formula, case, functional, remark, result
amorphous HfO2 surface with an OH density of 6.7 nm⁻², "reaction O-H* + HfCl4 → O-HfCl3* + HCl at a full inhibitor layer of butylphosphonic acid (bound by BuPO3H2 + OH* → PC4H10O3* + H2O; 3.3 per nm²), less one molecule per cell,, 1.19 nm² surface unit cell, gas-phase pressure of 10 Pa", transition-state theory on r2SCAN+rVV10, not checked against measurements; an unconfirmed saddle; one patch of a glass that a learned potential made; with estimated vibrations, "log10 of the net rate per site in s⁻¹, ignoring competing reactions (150 °C) 4.2; log10 of the net rate per site in s⁻¹, ignoring competing reactions (250 °C) 4.1; log10 of the net rate per site in s⁻¹, ignoring competing reactions (350 °C) 4.1"
amorphous SiO2 surface with an OH density of 4.1 nm⁻², "reaction [C2F3O2]* + Ru(tmm)(CO)3 → [C2F3O2]Ru(tmm)(CO)2* + CO (Ru(tmm)(CO)3 = tricarbonyl(trimethylenemethane)ruthenium) at a full inhibitor layer of CF3COOH (bound by CF3COOH + OH* → C2O2F3* + H2O; 3.4 per nm²), 1.45 nm² surface unit cell, gas-phase pressure of 10 Pa", transition-state theory on ωB97M-V//r2SCAN+rVV10, not checked against measurements; an unconfirmed saddle; one patch of a glass that a learned potential made; the slab has a lower form; with estimated vibrations, "log10 of the net rate per site in s⁻¹, ignoring competing reactions (150 °C) -16.0; log10 of the net rate per site in s⁻¹, ignoring competing reactions (250 °C) -13.2; log10 of the net rate per site in s⁻¹, ignoring competing reactions (350 °C) -11.4"
clean Ru(0001), "reaction Hf(OtBu)4 → Hf(OtBu)3* + OtBu* (Hf(OtBu)4 = tetrakis(tert-butoxo)hafnium) at a full inhibitor layer of (dimethylamino)trimethylsilane (bound by SiMe3(NMe2) → SiC5H14N* + ½ H2; 1.9 per nm²), 1.57 nm² surface unit cell, gas-phase pressure of 10 Pa", transition-state theory on r2SCAN+rVV10, "not checked against measurements; from a constrained structure, not a true saddle; the final products' energy is unknown; the inhibitors move aside, over an unknown barrier; with estimated vibrations", "log10 of the net rate per site in s⁻¹, ignoring competing reactions (150 °C) -34.3; log10 of the net rate per site in s⁻¹, ignoring competing reactions (250 °C) -28.7; log10 of the net rate per site in s⁻¹, ignoring competing reactions (350 °C) -24.9"
amorphous Al2O3 with 7.2 OH per nm², "reaction [C5H7O2]* + MoCp2H2 → H* + [C5H7O2]MoH(C5H5)2 (MoCp2H2 = bis(cyclopentadienyl)dihydridomolybdenum) at a full inhibitor layer of acetylacetone (enol) (bound by Hacac + OH* → C5H7O2* + H2O; 3.6 per nm²), 1.11 nm² cell, gas at 10 Pa", transition-state theory on r2SCAN+rVV10, "not checked against measurements; from a constrained structure, not a true saddle; one patch of a glass that a learned potential made; the final products' energy is unknown; the slab has a lower form; with estimated vibrations", "log10 of the net rate per site in s⁻¹, ignoring competing reactions (150 °C) -97.9; log10 of the net rate per site in s⁻¹, ignoring competing reactions (250 °C) -79.4; log10 of the net rate per site in s⁻¹, ignoring competing reactions (350 °C) -66.7"
pristine TiN(100), "reaction RuO4 → RuO3* + O* at a full inhibitor layer of HCOOH (bound by HCOOH → CHO2* + ½ H2; 5.6 per nm²), less one molecule per cell,, 1.78 nm² surface unit cell, gas-phase pressure of 10 Pa", transition-state theory on rev-vdW-DF2//r2SCAN+rVV10, "not checked against measurements; the product can fall back, so it assumes a further step that takes 1 s; with estimated vibrations", "log10 of the net rate per site in s⁻¹, ignoring competing reactions (150 °C) -5.1; log10 of the net rate per site in s⁻¹, ignoring competing reactions (250 °C) -4.0; log10 of the net rate per site in s⁻¹, ignoring competing reactions (350 °C) -3.2"
clean (001) surface of C54-type TiSi2, "reaction SiMe2(NMe2)2 → SiMe2(NMe2)* + NMe2* (with further changes of bonds; SiMe2(NMe2)2 = bis(dimethylamino)dimethylsilane), 1.57 nm² surface unit cell, gas-phase pressure of 10 Pa", transition-state theory on rev-vdW-DF2//r2SCAN+rVV10, "this method missed its lab check on sticking probabilities; a lower path may exist; other bonds change too; the product can fall back, so it assumes a further step that takes 1 s; the slab has a lower form", "log10 of the net rate per site in s⁻¹, ignoring competing reactions (150 °C) 4.2; log10 of the net rate per site in s⁻¹, ignoring competing reactions (250 °C) 1.8; log10 of the net rate per site in s⁻¹, ignoring competing reactions (350 °C) -0.9; log10 of the net rate per site in s⁻¹, ignoring competing reactions (450 °C) -2.9"
"a-Si3N4 (4.3 NH2/nm², 4.3 NH/nm²) after the reaction N-H* + MoCl5 → N-MoCl4* + HCl", "reaction MoCl4* + H2 → MoHCl3* + HCl, 1.16 nm² surface unit cell, gas-phase pressure of 10 Pa", transition-state theory on rev-vdW-DF2//r2SCAN+rVV10, not checked against measurements; its edge-sharing tetrahedra may be unusually reactive; one patch of a glass that a learned potential made; the adsorbed by-product has given its proton to another atom; the precursor's own reaction is doubtful; the slab has a lower form, "log10 of the net rate per site in s⁻¹, ignoring competing reactions (150 °C) -9.6; log10 of the net rate per site in s⁻¹, ignoring competing reactions (250 °C) -7.4; log10 of the net rate per site in s⁻¹, ignoring competing reactions (350 °C) -5.9; log10 of the net rate per site in s⁻¹, ignoring competing reactions (450 °C) -4.8"
clean W(110), "reaction Mo(NtBu)2(NMe2)2 → Mo(NtBu)(NMe2)2* + NtBu* (Mo(NtBu)2(NMe2)2 = bis(tert-butylimido)bis(dimethylamido)molybdenum) at a full inhibitor layer of butylphosphonic acid (bound by BuPO3H2 → PC4H10O3* + ½ H2; 5.4 per nm²), less one molecule per cell,, 1.48 nm² surface unit cell, gas-phase pressure of 10 Pa", transition-state theory on optB88-vdW//r2SCAN+rVV10, "not checked against measurements; a surface atom is drawn up, over an unknown barrier; from a constrained structure, not a true saddle; the final products' energy is unknown; the reference layer relaxed to a lower form; the top may be a constrained point on the way into the layer; with estimated vibrations", "log10 of the net rate per site in s⁻¹, ignoring competing reactions (150 °C) -105.3; log10 of the net rate per site in s⁻¹, ignoring competing reactions (250 °C) -86.4; log10 of the net rate per site in s⁻¹, ignoring competing reactions (350 °C) -73.6"
amorphous-like RuO2 layer on Ru(0001) with 3.8 surface OH per nm² (modelling Ru's native oxide), "reaction SiMe3(NMe2) → C5H14NSi* + H* (by C-H scission; SiMe3(NMe2) = (dimethylamino)trimethylsilane), 1.57 nm² surface unit cell, gas-phase pressure of 10 Pa", transition-state theory on rev-vdW-DF2//r2SCAN+rVV10, this method missed its lab check on sticking probabilities; a by-product's leaving isn't counted; includes a change of the surface's moments; includes a rearrangement of the surface; its electronic state is in doubt; one patch of a glass that a learned potential made; with estimated vibrations, "log10 of the net rate per site in s⁻¹, ignoring competing reactions (150 °C) -0.4; log10 of the net rate per site in s⁻¹, ignoring competing reactions (250 °C) -0.4; log10 of the net rate per site in s⁻¹, ignoring competing reactions (350 °C) -0.5; log10 of the net rate per site in s⁻¹, ignoring competing reactions (450 °C) -1.2"
clean Co(0001), "reaction aniline → C6H6N* + H* (by C-H scission), 0.84 nm² surface unit cell, gas-phase pressure of 10 Pa", transition-state theory on r2SCAN+rVV10, this method missed its lab check on sticking probabilities; assumes that the H is carried off; with estimated vibrations, "log10 of the net rate per site in s⁻¹, ignoring competing reactions (150 °C) 1.2; log10 of the net rate per site in s⁻¹, ignoring competing reactions (250 °C) 3.5; log10 of the net rate per site in s⁻¹, ignoring competing reactions (350 °C) 4.3; log10 of the net rate per site in s⁻¹, ignoring competing reactions (450 °C) 4.3"
"a-Si2N2O with NH2, OH and NH surface densities of 1.7, 3.4 and 3.4 nm⁻²", "reaction O-H* + Si2H6 → O-SiH2(SiH3)* + H2, 1.18 nm² surface unit cell, gas-phase pressure of 10 Pa", transition-state theory on ωB97M-V//r2SCAN+rVV10, r2SCAN+rVV10 missed its lab check on sticking probabilities; its edge-sharing tetrahedra may be unusually reactive; one patch of a glass that a learned potential made; the slab has a lower form, "log10 of the net rate per site in s⁻¹, ignoring competing reactions (150 °C) -11.7; log10 of the net rate per site in s⁻¹, ignoring competing reactions (250 °C) -9.3; log10 of the net rate per site in s⁻¹, ignoring competing reactions (350 °C) -7.7; log10 of the net rate per site in s⁻¹, ignoring competing reactions (450 °C) -6.5"
pristine Ge(100) with tilted dimers in a p(2×2) arrangement, "reaction SiHCl3 → SiHCl2* + Cl*, 1.28 nm² surface unit cell, gas-phase pressure of 10 Pa", transition-state theory on optB88-vdW//r2SCAN+rVV10, "r2SCAN+rVV10 missed its lab check on sticking probabilities; a lower path may exist; the product can fall back, so it assumes a further step that takes 1 s", "log10 of the net rate per site in s⁻¹, ignoring competing reactions (150 °C) 0.0; log10 of the net rate per site in s⁻¹, ignoring competing reactions (250 °C) 0.0; log10 of the net rate per site in s⁻¹, ignoring competing reactions (350 °C) -0.7; log10 of the net rate per site in s⁻¹, ignoring competing reactions (450 °C) -2.1"
clean Mo(110), "reaction [C4H9O3P]H* + Ru(EtCp)2 → [C4H9O3P]Ru(EtCp)* + EtCpH (Ru(EtCp)2 = bis(ethylcyclopentadienyl)ruthenium) at a full inhibitor layer of butylphosphonic acid (bound by BuPO3H2 → PC4H10O3* + ½ H2; 5.9 per nm²), less one molecule per cell,, 1.54 nm² surface unit cell, gas-phase pressure of 10 Pa", transition-state theory on rev-vdW-DF2//r2SCAN+rVV10, "not checked against measurements; from a constrained structure, not a true saddle; the final products' energy is unknown; the reference layer relaxed to a lower form; with estimated vibrations", "log10 of the net rate per site in s⁻¹, ignoring competing reactions (150 °C) -74.2; log10 of the net rate per site in s⁻¹, ignoring competing reactions (250 °C) -60.3; log10 of the net rate per site in s⁻¹, ignoring competing reactions (350 °C) -50.8"
clean Cu(111), "reaction SiMe2(NMe2)2 → SiMe2(NMe2)* + NMe2* (SiMe2(NMe2)2 = bis(dimethylamino)dimethylsilane), 0.88 nm² surface unit cell, gas-phase pressure of 10 Pa", transition-state theory on optB88-vdW//r2SCAN+rVV10, "r2SCAN+rVV10 missed its lab check on sticking probabilities; a lower path may exist; crowded by its periodic images; the product can fall back, so it assumes a further step that takes 1 s; with estimated vibrations", "log10 of the net rate per site in s⁻¹, ignoring competing reactions (150 °C) -13.1; log10 of the net rate per site in s⁻¹, ignoring competing reactions (250 °C) -13.5; log10 of the net rate per site in s⁻¹, ignoring competing reactions (350 °C) -13.7; log10 of the net rate per site in s⁻¹, ignoring competing reactions (450 °C) -13.8"
Si(100)-(2×1):H with one H per dimer atom, "reaction Si-H* + Hf(MeCp)2Me2 → Si-Hf(MeCp)2Me* + CH4 (Hf(MeCp)2Me2 = dimethylbis(methylcyclopentadienyl)hafnium), 1.18 nm² surface unit cell, gas-phase pressure of 10 Pa", transition-state theory on r2SCAN+rVV10, this method missed its lab check on sticking probabilities; crowded by its periodic images, "log10 of the net rate per site in s⁻¹, ignoring competing reactions (150 °C) -8.5; log10 of the net rate per site in s⁻¹, ignoring competing reactions (250 °C) -7.2; log10 of the net rate per site in s⁻¹, ignoring competing reactions (350 °C) -6.3; log10 of the net rate per site in s⁻¹, ignoring competing reactions (450 °C) -5.7"